Simulation summary

According to ωB97X-D3(BJ), the gas-phase oxidative addition Ir(C2H4)Cp + NH3 → IrH(C2H4)(NH2)Cp has a Hirshfeld charge on the Ir in the first reactant of 0.16 e, a N-H distance (reacting bond in the second reactant) of 1.01 Å, a N-H Mayer bond order (reacting bond in the second reactant) of 1.00 and a Hirshfeld charge on the N in the second reactant of -0.33 e. At the ωB97X-D3(BJ) level, the gas-phase oxidative addition Ir(C2H4)Cp + Si2H6 → Ir(C2H4)(SiH3)2Cp shows a Hirshfeld charge on the Ir in the first reactant of 0.16 e, a Si-Si distance (reacting bond in the second reactant) of 2.33 Å, a Si-Si Mayer bond order (reacting bond in the second reactant) of 0.95 and a Hirshfeld charge on the Si at the reaction site in the second reactant of 0.2 e. According to ωB97X-D3(BJ), the gas-phase oxidative addition Ir(acac)(cod) + Si2H6 → Ir(SiH3)2(acac)(cod) (acac: acetylacetonate, cod: 1,5-cyclooctadiene) has a Hirshfeld charge on the Ir in the first reactant of 0.20 e, a Si-Si distance (reacting bond in the second reactant) of 2.33 Å, a Si-Si Mayer bond order (reacting bond in the second reactant) of 0.95 and a Hirshfeld charge on the Si at the reaction site in the second reactant of 0.2 e. According to ωB97X-D3(BJ), the gas-phase oxygen transfer Ir(acac)(CO) + N2O → IrO(acac)(CO) + N2 (acac: acetylacetonate) has a Hirshfeld charge on the Ir in the first reactant of 0.11 e, a N-O distance (reacting bond in the second reactant) of 1.18 Å, a N-O Mayer bond order (reacting bond in the second reactant) of 1.74 and a Hirshfeld charge on the N at the reaction site in the second reactant of 0.22 e. At the ωB97X-D3(BJ) level, the vapor-phase conversion of Ir(CH₂CHCH₂)(CO)₂ into IrH(CH₂CHCH₂)(SiHCl₂)(CO)₂ via SiH₂Cl₂ oxidative addition shows a Hirshfeld charge on the Ir in the first reactant of 0.00 e, a Si-H distance (reacting bond in the second reactant) of 1.47 Å, a Si-H Mayer bond order (reacting bond in the second reactant) of 0.94 and a Hirshfeld charge on the Si in the second reactant of 0.35 e. At the ωB97X-D3(BJ) level, Ir(acac)(CO) + H₂O → IrH(acac)(OH)(CO) (gas-phase oxidative addition) (acac: acetylacetonate) shows a Hirshfeld charge on the Ir in the first reactant of 0.11 e, a O-H distance (reacting bond in the second reactant) of 0.96 Å, a O-H Mayer bond order (reacting bond in the second reactant) of 1.00 and a Hirshfeld charge on the O in the second reactant of -0.33 e. According to ωB97X-D3(BJ), Ir(acac)(CO) + CH₄ → IrH(acac)(CH₃)(CO) (gas-phase oxidative addition) (acac: acetylacetonate) has a Hirshfeld charge on the Ir in the first reactant of 0.11 e, a C-H distance (reacting bond in the second reactant) of 1.10 Å, a C-H Mayer bond order (reacting bond in the second reactant) of 1.00 and a Hirshfeld charge on the C in the second reactant of -0.17 e.